Calculations on the Al_In^{0} defect (site 4 of 4) in Al2In4P5Sb [P1, triclinic] (48-atom supercell, elemental reference states) with DFT (PBEsol) yield a defect formation enthalpy ΔHf of -0.62 eV.
With v2-sregTM, we obtain for PtMo2C [P-3m1, trigonal] a density of electronic states g(E) within roughly 0.2 eV on either side of the Fermi level of 0.731 states/eV per atom and an average vF of 4.258 10⁵ m/s.
Calculations on a free-standing 2D crystal of MoTe2 [P-6m2, hexagonal] (1-layer) with hybrid DFT (HSE06) yield an electron band mass of 0.46 m_e.
With DFT (r2SCAN), we obtain for PdTiGe [P63mc, hexagonal] a formation energy per atom of -0.67 eV/atom.
Calculations on the Va_Nb^{0} defect in Nb2CSb [R-3m, rhombohedral] (28-atom supercell, elemental reference states) with DFT (r2SCAN) yield a defect formation enthalpy ΔHf of 1.97 eV.
Calculations on ZrSc2N3 [P-3m1, trigonal] with DFT (PBEsol) (remark: without LO-TO splitting) yield an ω_max(Γ) of 575 cm-1.
Calculations on a free-standing 2D crystal of SiC [R3m, rhombohedral] (1-layer) with DFT (LDA) yield a mh* (harmonic average over directions) of 0.486 m_e.
Calculations on Mg2SeTe [P4/mmm, tetragonal] with DFT (PBEsol) yield a B0 of 56 GPa.
With MS0, we obtain for Cu2MoTi5 [I4/mmm, tetragonal] a density of electronic states g(E) within roughly 0.2 eV on either side of the Fermi level of 1.290 states/eV per atom.
With DFT (r2SCAN), we obtain for a thin film exposing the (110) face of PdIrNb2 (≈8-Å-thick layer) a WF of 4.18 eV.
Calculations on a thin film exposing the (010) face of Ag3PtMg2O6 (approximately 14 Å in thickness, {11-20}-oriented in the parent hexagonal frame, strontium in place of the outermost magnesium) with DFT (r2SCAN) yield a WF of 3.05 eV.
With DFT (r2SCAN), we obtain for the O_i^{0} defect in Sn4Mn [Fmmm, orthorhombic] (30-atom supercell, Mn-rich conditions) (remark: doubtful: it includes the strain energy of another functional's geometry) a defect formation enthalpy ΔHf of -0.45 eV.